First-principles data

[GGA-PBEsol] LiSrCuCl3F3 (P1) (remark: not the ground state; doubtful: the cell and its end members may not have kept one structure): energy relative to the composition-weighted average of LiSrCuF6 and LiSrCuCl6 in their P312 forms = -1.072 meV/atom